Calculated properties

Within rVV10, Nb2SnS2Se4 [P3m1] is found to have a near-Fermi-level density of states (DOS, window half-width ≈ 0.2 eV) of 0.538 states/eV per atom, a Hill shear modulus of 24.60 GPa, a polycrystalline Young's modulus (Hill) of 61.65 GPa, an elastic tensor component C11 of 120.9 GPa, an elastic tensor component C12 of 30.71 GPa and an elastic tensor component C13 of 16.56 GPa.
Within SCAN, tetragonal AlNbHf2 [#123] (cell parameters taken from Hf2ZrAl) is found to have a near-Fermi-level density of states (DOS, window half-width ≈ 0.2 eV) of 0.856 states/eV per atom and an average band velocity magnitude at EF of 3.613 10⁵ m/s.
trigonal CuNiAs2 [#164] was studied in GAM, where its near-Fermi-level density of states (DOS, window half-width ≈ 0.2 eV) equals 0.344 states/eV per atom and its average band velocity magnitude at EF equals 6.850 10⁵ m/s.
Within DFT-HSE06, cubic SnW3 [#223] is found to have a near-Fermi-level density of states (DOS, window half-width ≈ 0.2 eV) of 0.463 states/eV per atom.
Within DFT (LDA), tetragonal FeMgO2 [#123] is found to have a near-Fermi-level density of states (DOS, window half-width ≈ 0.2 eV) of 0.711 states/eV per atom, an average band velocity magnitude at EF of 2.315 10⁵ m/s, a degree of spin polarisation around EF of -62.39 % and a maximum spin magnetic moment on a single atom of 3.373 μB.
Within optB88-vdW, rhombohedral GeSn9 [#160] ((0001) in-plane biaxial strain of +3%) is found to have a near-Fermi-level density of states (DOS, window half-width ≈ 0.2 eV) of 0.126 states/eV per atom.
tetragonal Sn2Co2Sr [#139] was studied in DFT-r2SCAN, where its near-Fermi-level density of states (DOS, window half-width ≈ 0.2 eV) equals 0.580 states/eV per atom.
Within DFT-r2SCAN, rhombohedral InZnCuBa [#160] is found to have a near-Fermi-level density of states (DOS, window half-width ≈ 0.2 eV) of 0.674 states/eV per atom, an average band velocity magnitude at EF of 4.237 10⁵ m/s, an intraband plasma frequency ωp (isotropic average) of 4.574 eV, a free-carrier plasma energy in the ab plane of 5.145 eV, a Drude ħω_p (c-axis component) of 3.137 eV and a direction-averaged ρλ of 15.78 10⁻¹⁶ Ω m².